Simulation summary

Task: estimate the TM result for KLiCdSe2 in P3m1 (remark: doubtful: the cell isn't fully relaxed).
Answer: computed minimum direct band gap 1.344 eV

Q: What does TASK give for RbRhTe2 in P-3m1?
A: The computed minimum direct band gap is 1.436 eV.

Q: What does RS-DDH give for CS14 in R-3m (pressurized to 4.5 GPa)?
A: The computed minimum direct band gap is 3.486 eV.

Q: What does B3PW91 give for CdInAsS in R3m?
A: The computed minimum direct band gap is 1.068 eV.

Task: estimate the DD-PBE0 result for TaIrGe in F-43m.
Answer: computed minimum direct band gap 1.978 eV

Q: What does AK13 give for zinc-blende AlAs in F-43m?
A: The computed minimum direct band gap is 3.405 eV.
When it is measured, the smallest direct gap is 3.02 eV (zincblende, 300 K).

Q: What does HSE give for K2SnH6 in Fm-3m?
A: The computed minimum direct band gap is 2.630 eV and the harmonic mean of the directional hole effective masses is 0.870 m0.

Q: What does GW (G0W0@r2SCAN) give for ordered BeSn0.5Si0.5As2 in I-4 (biaxially strained by +1.6% in the (110) plane, cell otherwise fixed)?
A: The computed minimum direct band gap is 1.614 eV.